Computed values

r2SCAN predicts that YCoAl4 (Pmma) has a per-atom electron population of the occupied Y(4d) states of 2.3, an Y 4d-band center vs. EF (occupied states) of -2.77 eV, a per-atom electron population of the occupied Co(3d) states of 8.1, a Co 3d-band center vs. EF (occupied states) of -2.28 eV, a per-atom electron population of the occupied Al(3p) states of 2.2 and an Al 3p-band center vs. EF (occupied states) of -3.92 eV.
r2SCAN predicts that zinc-blende aluminum nitride has a per-atom electron population of the occupied Al(3p) states of 0.8, an occupied Al 3p band center relative to the valence band maximum of -2.73 eV, a per-atom electron population of the occupied N(2p) states of 4.6 and an occupied N 2p band center relative to the valence band maximum of -2.10 eV.